According to r²SCAN, orthorhombic Sr3Pt4In4(011) surface in Immm has a workfunction of 2.81 eV.

According to r2SCAN+rVV10, tetragonal NaHg2In2 in I4/mmm has a cell volume per atom of 26.3 Å³/atom.

At the r²SCAN level, Na2MgGeO4 in I-4 shows a density of 3.28 g/cm^3, a decomposition energy ΔE_d (compound minus competing phases) of 15 meV/atom and an atomisation energy per atom of 4.57 eV per atom.

At the r2SCAN+rVV10 level, the (0001) surface of Ba2PtCu in P63/mmc shows a workfunction of 2.57 eV.

At the r²SCAN level, hexagonal NaAg5(0001) surface in P6/mmm shows a surface energy of 0.83 J m-2.

According to r²SCAN, orthorhombic FeNi2 in Immm has a density of 8.78 g/cm^3, a decomposition energy ΔE_d (compound minus competing phases) of 37 meV/atom, an atomisation energy per atom of 4.73 eV per atom and a DOS at E_F of 0.63 per eV per atom. In experiments on FeNi2 (awaruite, Pm-3m), the density is 8.1 g/cm³ (natural mineral, specific gravity, minor Co, S and SiO2).

At the r²SCAN level, triclinic ZnGa3ON3(1-20) surface in P1 shows a surface energy of 1.54 J m-2.

According to r²SCAN, hexagonal Ta2GaSi in P63/mmc (without spin polarization) has a density of 10.98 g/cm^3, an atomisation energy per atom of 5.89 eV per atom and a DOS at E_F of 0.477 per eV per atom.

According to r2SCAN+rVV10, BaZn2O3 in Immm has a calculated band gap of 2.08 eV.

At the r²SCAN level, Na4IrO4 in I4/m shows a density of 4.87 g/cm^3, a decomposition energy ΔE_d (compound minus competing phases) of -36 meV/atom and an atomisation energy per atom of 3.97 eV per atom.

At the r2SCAN+rVV10 level, orthorhombic NbPtTe5 in Cmcm shows a density of 7.81 g/cm^3, a decomposition energy ΔE_d (compound minus competing phases) of -2 meV/atom, an atomisation energy per atom of 4.07 eV per atom and a DOS at E_F of 0.21 per eV per atom.

At the HSE level, orthorhombic Sr2Ta2O7 in Cmcm shows a formation energy per atom of -3.15 eV per atom.

According to r2SCAN+rVV10, triclinic Pb2S5 in P1 has a bulk modulus of 34 GPa.

At the r2SCAN+rVV10 level, orthorhombic Pr5PdSb2 in Pnma shows a shear modulus of 26 GPa and a modulus of elasticity in tension of 68 GPa.

At the r²SCAN level, tetragonal CaWO4(001) surface (remark: on (001), next to O and W) shows an adsorption energy ΔE_ads of H2 dissociated into neighboring fragments, calculated with r2SCAN of 0.77 eV.

At the r²SCAN level, Ta4Nb5 in I4/mmm shows a density of 12.17 g/cm^3, a decomposition energy ΔE_d (compound minus competing phases) of 3 meV/atom, an atomisation energy per atom of 7.11 eV per atom and a DOS at E_F of 1.28 per eV per atom.